We ran DD-PBE0 on HSE06 geometries on a vacancy of Al in theta-Al2O3 in C2/m (charge -1, spin 1, on the Al site with 4 O at a mean 1.77 Å, about C2h symmetry, nucleus: Al with 6 O at 1.89 to 1.96 Å, part of the defect, 3.61 Å from the atom with the most spin) (remark: the isotropic part lacks core polarization) and found that its isotropic component of the aluminum-27 hyperfine interaction is -0.43 MHz and its ²⁷Al anisotropic hyperfine constant b (A∥ = a + 2b) is 0.42 MHz.

When the complex formed by a C-for-N substitution and a missing N atom in wurtzite AlN (charge +3, spin 1/2, about Cs symmetry, nucleus: Al with 2 N at 1.80 Å and 1 C at 1.89 Å, 1.89 Å from the atom with the most spin) is calculated with r2SCAN on HSE06 geometries (remark: the isotropic part lacks core polarization), the isotropic component of the aluminum-27 hyperfine interaction is -44.1 MHz and the ²⁷Al anisotropic hyperfine constant b (A∥ = a + 2b) is -1.18 MHz.